Computed values

Crystal & Symmetry & Case & Theory & Remark & Result \\
\hline
Al2CoCu4 & I4mm & - & PBEsol & - & lattice constant a 2.663 Å; lattice constant c 24.38 Å; density 7.053 g/cm³; mean distance to the nearest neighbour 2.509 Å \\
CdSnTe4Zn2 & Aem2 & - & HSE06 & - & calculated band gap 0.83 eV \\
H6LiMnTl2 & P-3m1 & - & PET-OMat-S (machine-learned potential) & doubtful: it relaxed to a cell whose proportions differ from the given one's by over 8% & formation energy 0.05 eV/atom \\
InPt2 & Fm-3m & at 15 GPa & PET-MAD-S 1.6 (machine-learned potential) & - & volume 17.8 Å³/atom \\
Pb3S2Te2Zn & P3m1 & - & PBEsol & - & formation energy -0.29 eV/atom \\
Ba2CuFeO3S & P4/nmm & -1.2% biaxial strain in the (100) plane & LDA & - & density of states within about 0.4 eV of the Fermi level 0.399 states/eV per atom; spin polarisation near the Fermi level -62.39 %; largest spin moment on one atom 3.464 μB \\
C12H12Te4 & C2/m & at 4.5 GPa & HSEsol & - & calculated band gap 0.64 eV \\
C6H12As2O8 & P-1 & - & HSE06+D3 & - & density 1.926 g/cm³; mean distance to the nearest neighbour 1.158 Å; lattice constant a 6.014 Å; lattice constant b 6.468 Å; lattice constant c 9.389 Å; mean distance from the As site to its first shell of neighbours 1.513 Å \\
ReSTe & F-43m & +1% biaxial strain in the (111) plane & revM06 & - & calculated smallest direct gap 2.280 eV \\
C8H10N2 & P21/c & at 2 GPa & evGW@r2SCAN & - & calculated smallest direct gap 10.08 eV \\
AgCuS3Sc2Te & Cm & - & HSE06 & - & calculated smallest direct gap 2.027 eV; hole mass (harmonic mean over directions) 0.808 m_e \\
O4SbTa & Cmc21 & - & LDA & doubtful: it includes the strain energy of another functional's geometry & formation energy -2.61 eV/atom \\